First-principles data

Within r2SCAN meta-GGA, SmMnSbO [P4/nmm] is found to have a largest spin moment within a sphere without 4f moments of 4.01 μB. Within r2SCAN+U, perovskite NdCrO3 is found to have a largest spin moment within a sphere without 4f moments of 2.38 μB, a mean spin splitting in the top 1 eV of filled states of 0.017 eV, a mean spin splitting in the bottom 1 eV of empty states of 0.010 eV and a best other order less best altermagnet of 7.2 meV per magnetic atom. Ga-1212 (Sr2PrCu2GaO7) was studied in r2SCAN+U, where its largest spin moment within a sphere without 4f moments equals 0.60 μB, its mean spin splitting in the top 1 eV of filled states equals 0.007 eV, its mean spin splitting in the bottom 1 eV of empty states equals 0.002 eV and its best other order less best altermagnet equals 0.0 meV per magnetic atom. the Pr-Ni-Sn compound PrNi5Sn [P6_3/mmc] was studied in r2SCAN meta-GGA, where its largest spin moment within a sphere without 4f moments equals 0.55 μB. erbium beryllium chromium sulfide (Er3BeCrS7) [P6_3] was studied in r2SCAN meta-GGA, where its largest spin moment within a sphere without 4f moments equals 2.62 μB, its mean spin splitting in the top 1 eV of filled states equals 0.016 eV, its mean spin splitting in the bottom 1 eV of empty states equals 0.020 eV and its best other order less best altermagnet equals 0.0 meV per magnetic atom. Within r2SCAN+U, holmium chromium oxide (HoCrO3) [Pnma] is found to have a largest spin moment within a sphere without 4f moments of 2.37 μB, a mean spin splitting in the top 1 eV of filled states of 0.021 eV, a mean spin splitting in the bottom 1 eV of empty states of 0.014 eV and a best other order less best altermagnet of 2.7 meV per magnetic atom. Within r2SCAN meta-GGA, Ba3ErRu2O9 [P63/mmc] is found to have a largest spin moment within a sphere without 4f moments of 1.36 μB and a best other order less best altermagnet of -91 meV per magnetic atom. NdCrTeO6 [P-31c] was studied in r2SCAN+U, where its largest spin moment within a sphere without 4f moments equals 2.43 μB. erbium cobalt germanide (ErCoGe) [Pnma] was studied in r2SCAN meta-GGA, where its largest spin moment within a sphere without 4f moments equals 1.21 μB and its best other order less best altermagnet equals -2.7 meV per magnetic atom. thulium chromium silicide (TmCr2Si2) [I4/mmm] was studied in r2SCAN meta-GGA, where its largest spin moment within a sphere without 4f moments equals 2.78 μB. Within r2SCAN+U, Nd3MoO7 [P212121] is found to have a largest spin moment within a sphere without 4f moments of 0.49 μB, a mean spin splitting in the top 1 eV of filled states of 0.002 eV, a mean spin splitting in the bottom 1 eV of empty states of 0.005 eV and a best other order less best altermagnet of 0.3 meV per magnetic atom. Within r2SCAN meta-GGA, Tb2FeSi2 [C2/m] is found to have a largest spin moment within a sphere without 4f moments of 2.43 μB.